Computed values

## MgCd3S2Te2 in R3m, rhombohedral
HSE06 results
E_form: -0.78 eV/atom

## CoGeSi in P63/mmc
MACE-MPA-0 (machine-learned potential) results
E_form: 0.20 eV/atom

## In2Ga6N in Fm-3m, cubic
PBEsol results
E_form: 0.17 eV/atom

## ScInK2I6 in R3, rhombohedral
rSCAN results
remark: doubtful: it includes the strain energy of another functional's geometry
E_form: -1.46 eV/atom

## Ni4VHf in Pmmn, orthorhombic
vdW-DF-cx results
remark: doubtful: it includes the strain energy of another functional's geometry
E_form: -0.33 eV/atom

## Rh2BaB2 in I4/mmm, tetragonal
LDA results
E_form: -0.54 eV/atom

## RuNiSmGe2 in I-4m2, tetragonal
MACE-MPA-0 (machine-learned potential) results
E_form: -0.65 eV/atom

## Cu2ErLaSi2 in P-3m1, trigonal
r²SCAN results
E_form: -0.76 eV/atom